Computed values

Crystal & Symmetry & System & experiment & Method & Remark & Result \\
\hline
zinc-blende tin carbide & - & - & - & PBE & - & volume 16 Å³ per atom \\
hcp Al & P63/mmc & - & - & MACE-MPA-0 (machine-learned potential) & - & lowest optical phonon at the zone centre (negative if imaginary) 125.5 cm⁻¹ \\
orthorhombic tin dioxide (SnO2) & C222_1 & - & SnO2 (rutile, P42/mnm): electron mass = 0.24 m_e & PBE & - & electron effective mass 0.49 electron masses \\
HfZrN2 & P4/nmm & - & - & SevenNet-0 (machine-learned potential) & - & volume 12 Å³ per atom \\
NbMoS4 & P-6m2 & +1% uniaxial strain along [1-100] & - & LDA & - & volume 18 Å³ per atom \\
trigonal GaB5P6 & P31m & - & - & PET-OMat-S (machine-learned potential) & without LO-TO splitting & highest zone-center phonon 784 cm⁻¹ \\
trigonal Ge2Sc2Te5 & P-3m1 & +0.75% uniaxial strain along [0001] & - & LDA & - & calculated smallest direct gap 0.684 eV \\
orthorhombic KScBr4 & Cmmm & +4.5% shear strain between [001] and [100] & - & SevenNet-0 (machine-learned potential) & - & energy relative to the unstrained cell 2.953 meV/atom; shear stress 0.565 GPa \\
hexagonal GeSi2C3 & P6_3mc & on the lattice of TiSi2C3 & - & PBEsol & - & mean distance to the nearest neighbour 1.920 Å; mean distance from the Ge site to its 4 nearest neighbours 1.971 Å \\
orthorhombic Ti2NbGe6 & C222 & -1% biaxial strain in the (010) plane & - & PET-OMat-S (machine-learned potential) & - & energy relative to the unstrained cell 3.125 meV/atom; mean in-plane stress, positive in tension -3.072 GPa \\
Hf4SnPtS12 & - & atomically thin sheet & - & PBEsol & - & mean distance to the nearest neighbour 2.461 Å; height between the outermost atoms 3.152 Å; lattice constant a 7.179 Å; lattice constant b 9.412 Å; mean distance from the Pt site to its 6 nearest neighbours 2.401 Å \\
tetragonal Ba4PbO5 & I4/mmm & - & - & WC & - & hole mass (harmonic mean over directions) 0.373 m_e \\